First-principles data

Within PET-OMat-S (machine-learned potential), W6Se3S (space group Amm2) (remark: doubtful: it includes the strain energy of another functional's geometry) is found to have an energy of mixing from W3S2 and W3Se2 in the I4/mmm structure of 3.703 meV/atom.